1. BaHgSnS4 (space group Ama2): r²SCAN+rVV10 net magnetization 0.0 μB/atom
2. KAgIn (space group Cmcm): r2SCAN meta-GGA net magnetization 0.0 μB/atom